crystal & system & theory & energy difference ΔE with respect to the unstrained lattice [meV/atom] & mean in-plane stress (negative in compression) [GPa] \\
\hline
ε-dititanium nitride & +2.4% (110) biaxial strain, out-of-plane dimension fixed & GFN1-xTB (tight binding) & 17.91 & 8.714 \\